Computed values

Within DFT (r2SCAN), yttrium-doped R3m InGaZnO$_4$ with a dopant concentration of 3.1×10²¹ cm⁻³ (25% of the zinc sites) (crystal with Ga and Zn in separate layers, periodic array of neutral dopants, at the undoped r2SCAN lattice, no spin-orbit coupling) (remark: not checked against measurements) is found to have a CBM shift upon doping, with host-core alignment of 0.001 eV, a Bloch spectral weight of the CB edge of 92 % and an Y contribution to the conduction band minimum of 2.9 %.